DFT results

## MgHg3ZnS5 [R3m]
PBEsol results
enthalpy of formation: -0.54 eV/atom

## AsSeCl [C2/m]
LDA results
enthalpy of formation: -0.48 eV/atom